{"compound": "BiSbSe2Te", "system": "sheet", "method": "DFT-PBEsol", "remark": "without LO-TO splitting", "top optical phonon [cm⁻¹]": 189}
{"compound": "Na2VNbO6", "space_group": "#225", "method": "DFT-PBEsol", "remark": "doubtful", "hole mass (harmonic mean over directions) [m_e]": 1.568}
{"compound": "LaAl2Ge2", "space_group": "P-3m1", "system": "+0.75% biaxial strain in the (0001) plane", "method": "PET-MAD-S 1.6 (machine-learned potential)", "lowest optical phonon at the zone centre (negative if imaginary) [cm⁻¹]": 93.81}
{"compound": "Li2ScTa", "space_group": "#25", "system": "ε_[100] = +0.75%, uniaxial", "method": "DFT-PBEsol", "mean Fermi velocity [10⁵ m/s]": 3.224, "energy relative to the unstrained cell [meV/atom]": 0.191, "uniaxial stress, positive in tension [GPa]": 0.595}
{"compound": "TaNb3C4", "space_group": "#25", "method": "MACE-MPA-0 (machine-learned potential)", "shear modulus (Hill average) [GPa]": 72.45, "Young's modulus (Hill average) [GPa]": 201.2}
{"compound": "TaNbRu6", "space_group": "P4/mmm", "system": "+3.6% shear strain between [001] and [110]", "method": "DFT-PBEsol", "density of states within about 0.2 eV of the Fermi level [states/eV per atom]": 1.135, "energy relative to the unstrained cell [meV/atom]": 11.03, "shear stress [GPa]": 6.780}
{"compound": "BaTiO3", "space_group": "#20", "system": "(001)-plane biaxial strain: +1.6%", "method": "DFT-PBEsol", "hole mass (harmonic mean over directions) [m_e]": 1.766, "energy relative to the unstrained cell [meV/atom]": 5.267, "mean in-plane stress, positive in tension [GPa]": 4.186}
{"compound": "BaSrF4", "space_group": "#31", "system": "+2.4% [010]/[100] shear strain", "method": "DFT-PBEsol", "theoretical band gap [eV]": 6.59}